An O atom (bonded to 1 Ga and 2 Zn; 1.72 Å from the defect) at interstitial H (charge -1; as a hydroxyl; nearest metals Ga at 2.6 Å, Zn at 2.6 Å, Ga at 2.7 Å, Zn at 2.7 Å and In at 3.0 Å) in a-InGaZnO4 obtained at a quenching rate of 270 K ps⁻¹ was studied in HSE06 on r2SCAN geometries (remark: such values missed their lab check; a learned potential made the glass; it may ionize in a larger cell; metals trap two of the electrons, and in HSE06 such forms are almost never as stable as charge +1; includes a lasting rearrangement of the glass), where its ¹⁷O quadrupole coupling C_Q (eQV_zz/h) equals 4.86 MHz.
Within RPBE, InP [F-43m] (under uniaxial tension along [111], all other stress components relaxed) (remark: the same calculation in r2SCAN missed its lab check) is found to have an ideal tensile strength (first maximum of the true stress) of 9.29 GPa.